compound, space group, method, result
Cs3VO2S2, Imm2, PET-OMat-S (machine-learned potential), volume per atom 35.9 Å³/atom
YNiHgSn2, "I-4m2, no. 119", LDA, "near-Fermi-level density of states (DOS, window half-width ≈ 0.2 eV) 0.319 states/eV per atom"